compound  case  method  remark  O 1s XPS binding energy shift (initial-state approximation) referenced to the mean of all O sites in the defect-free film [eV]  O 1s BE shift (initial state only, same atom, defective minus pristine) [eV]
a-InGaZnO (In:Ga:Zn = 2:1:3)  O atom (bonded to 2 Ga and 2 Zn; 2.45 Å from the defect) at interstitial H (charge -1; as a hydroxyl; nearest metals Ga at 2.4 Å, Zn at 2.5 Å, Zn at 2.5 Å, In at 2.5 Å and Zn at 2.6 Å)  r2SCAN  not checked against measurements; a learned potential made the glass; it may ionize in a larger cell; metals trap two of the electrons, and in HSE06 such forms are almost never as stable as charge +1; includes a lasting rearrangement of the glass; without the cell's charged background, about 0.2 eV higher per unit of positive charge; with the core hole its sign may differ  0.12  -0.45
InGaZnO4 (amorphous, quench rate = 270 K/ps)  O atom (bonded to 3 In and 1 Ga; 3.53 Å from the defect) at interstitial H (charge +1; as a hydroxyl; nearest metals Ga at 2.6 Å, Zn at 2.7 Å, In at 2.7 Å, In at 3.0 Å and In at 3.0 Å)  r2SCAN  not checked against measurements; a learned potential made the glass; includes a lasting rearrangement of the glass; without the cell's charged background, about 0.2 eV higher per unit of positive charge; with the core hole its sign may differ  0.01  -0.06
amorphous oxide of Ga and Zn in the atomic ratio 1:2  O atom (bonded to 2 Ga and 1 Zn; 3.39 Å from the defect) at an O vacancy (charge 0; the missing O was bonded to 4 Zn; nearest metals Zn at 1.5 Å, Zn at 1.5 Å, Zn at 1.8 Å, Ga at 2.9 Å and Zn at 3.0 Å)  r2SCAN  not checked against measurements; a learned potential made the glass; with the core hole its sign may differ  -0.12  0.11
amorphous oxide of Ga and Zn in the atomic ratio 1:1  O atom (bonded to 2 Ga and 1 Zn; 3.84 Å from the defect) at interstitial H (charge +1; as a hydroxyl; nearest metals Ga at 2.4 Å, Ga at 2.5 Å, Ga at 2.5 Å, Zn at 2.6 Å and Zn at 2.7 Å)  r2SCAN  not checked against measurements; a learned potential made the glass; without the cell's charged background, about 0.2 eV higher per unit of positive charge; with the core hole its sign may differ  -0.08  0.16